low-density non-crystalline InGaZnO4 (mass density 5.53 g/cm³), O atom (neighbours Zn at 1.93 Å (which has 3 O), Zn at 1.98 Å (4 O), Zn at 2.07 Å (5 O), In at 2.41 Å (6 O); 4.96 Å from the defect) at an O vacancy holding one H (charge 0; as H on metal; the missing O was bonded to 3 In and 1 Ga; nearest metals Ga at 1.9 Å, In at 2.6 Å, In at 2.6 Å, In at 3.2 Å and Ga at 3.2 Å) | LAK on r²SCAN geometries (remark: not checked against measurements; a learned potential made the glass; this form is never the stable one in HSE06) | isotropic ¹⁷O hyperfine coupling: -27.9 MHz | principal ¹⁷O hyperfine value (smallest in size): -14.8 MHz | principal ¹⁷O hyperfine value (middle in size): -15.1 MHz | principal ¹⁷O hyperfine value (largest in size): -53.7 MHz